DFT results

Within HSE06-D3(BJ)//r2SCAN+rVV10 with a ωB97M-V cluster correction, the reaction Sn (second layer) + Ge (top layer) → Sn (top layer) + Ge (second layer) (direct exchange between the top two layers; the two bonded atoms swap places directly, with no adatom or vacancy to help) on H-terminated Ge(001)-(2×1) (2.56 nm² surface cell) (remark: not checked against measurements) is found to have a ΔrE of 0.05 eV.